compound & symmetry & system & theory & remark & result \\
\hline
Pd10ZnAg & C2/m & - & DFT (PBEsol) & - & θ$_{D}$^el 295.1 K \\
Au$_{4}$Ti & I4/m, No. 87 & biaxially strained by +2.4% in the (110) plane & r2SCAN meta-GGA & - & atomic volume 17.3 Å^3/atom \\
Pb$_{2}$MgI$_{6}$ & C2/m, No. 12 & +3% strain along the [010] axis, no transverse cell relaxation & PBEsol+D3(BJ) & - & theoretical minimum vertical band gap 2.606 eV \\
ScAlN2 & P4/mmm & at 6 GPa & MACE-MPA-0+D3(BJ) (machine-learned potential) & - & atomic volume 9.7 Å^3/atom \\
SnPtS4 & Imma & - & r2SCAN0 & - & theoretical minimum vertical band gap 2.847 eV \\
TlCs$_{2}$Cl$_{3}$ & Immm, No. 71 & - & DFT-LDA & - & atomic volume 35.6 Å^3/atom \\
Li$_{3}$SbSe$_{2}$Te$_{2}$ & Cmm2, No. 35 & - & HSE06 hybrid DFT & without LO-TO splitting & highest phonon wavenumber at q = 0 (without LO–TO splitting) 348 1/cm \\
ZnLiRbSe$_{2}$ & I$\bar{4}$m2, No. 119 & - & DFT (PBEsol) & - & static dielectric constant ε$_{0}$ 10.3 \\
PbCa$_{2}$S$_{3}$ & P$\bar{3}$m1, No. 164 & - & r2SCAN meta-GGA & - & formation energy per atom -1.85 eV/atom \\
fergusonite LaNbO4 & C2/c & -1.6% uniaxial strain along [001] & SevenNet-0 (machine-learned potential) & doubtful & E$_{strain}$ 0.621 meV/atom; longitudinal stress in uniaxial tension (+) or compression (−) -0.751 GPa \\
SnWV$_{6}$ & Pm$\bar{3}$, No. 200 & using the V$_{6}$WGe cell parameters & LDA (VWN) & - & near-Fermi-level density of states (DOS, window half-width ≈ 0.2 eV) 0.795 states/eV per atom \\
Ga$_{4}$Sr$_{3}$ & Immm, No. 71 & - & HSE06 hybrid DFT & - & wavenumber of the lowest-lying optical phonon at the Brillouin zone centre (negative if imaginary) 59.23 1/cm \\